First-principles data

Formula	Symmetry	System	Theory	Result
4H-silicon carbide	-	C–H complex (C(Si)–Hᵢ), on the quasi-cubic site of Si, net spin 1 μB at charge 0 and 0 μB at charge -1	HSE06	configuration coordinate displacement ΔQ for the 0/-1 transition 1.06 amu^½ Å; maximum displacement of any atom between the q = 0 and q = -1 geometries 0.35 Å
β-Si3N4	P63/m	interstitial Rh, net spin 1 μB at charge +2 and 2 μB at charge +1	r²SCAN	configuration coordinate displacement ΔQ for the +2/+1 transition 1.47 amu^½ Å; maximum displacement of any atom between the q = +2 and q = +1 geometries 0.16 Å